Calculated properties

Formula	Symmetry	Method	Remark	Formation energy from the elements [eV atom⁻¹]
Ti2WNbRu4	Pmmm	DFT-r2SCAN	-	-0.42
Bi2Sb2S3Te3	C2/m	DFT (LDA)	doubtful: it includes the strain energy of another functional's geometry	-0.24